According to r²SCAN, LaBiCu2O2S2 (P4mm) has an elastic constant (C11) of 172 GPa, an elastic constant (C12) of 56.1 GPa, an elastic constant (C13) of 60.9 GPa, an elastic constant (C33) of 111 GPa, an elastic constant (C44) of 26.8 GPa and an elastic constant (C66) of 44.6 GPa.

At the r²SCAN level, monoclinic CaIrZn<sub>11</sub> intermetallic (C2/m) shows an elastic constant (C11) of 162 GPa, an elastic constant (C12) of 54.1 GPa, an elastic constant (C13) of 63.3 GPa, an elastic constant (C22) of 150 GPa, an elastic constant (C23) of 81.4 GPa and an elastic constant (C33) of 143 GPa.